DFT results

r²SCAN run on In2PSb in R-3m, (11-20) surface, 8.0 Å film (remark: doubtful: it includes the strain energy of another functional's geometry) finished: specific surface energy = 0.55 J/m²